Calculated properties

crystal  method  remark  result
MoO3/PtO2 van der Waals heterostructure  r²SCAN+rVV10  -  interlayer separation 2.539 Å; interface dipole (ID) -0.018 eV
monolayer GaSe on a Bi(01-12) electrode  r²SCAN+rVV10  -  interface distance d 3.391 Å
Pb(111) on SrO-ended SrTiO3(001)  r²SCAN+rVV10  -  interface spacing 3.01 Å
monolayer GeSe on a RuAl(110) electrode  r²SCAN+rVV10  the sheet didn't stay whole  interface distance d 1.992 Å
Sb(0001) on BaO-ended BaTiO3(001)  r²SCAN+rVV10  -  interface spacing 3.64 Å
monolayer SnSe on a Hf(0001) electrode  r²SCAN+rVV10  the sheet didn't stay whole  interface distance d 1.971 Å
monolayer SnSe on a V(100) electrode  r²SCAN+rVV10  the sheet didn't stay whole  interface distance d 1.355 Å
monolayer HfS2 on a Bi(01-12) electrode  r²SCAN+rVV10  -  interface distance d 3.246 Å; shift of the vacuum level caused by the 2D overlayer 1.036 eV